First-principles data

TiIrSi2 (Pmn21) was studied in LDA, where its density of states within about 0.2 eV of the Fermi energy equals 0.530 states/eV per atom.
Ti2Ru (P4/mmm) was studied in WC, where its density of states within about 0.2 eV of the Fermi energy equals 0.907 states/eV per atom.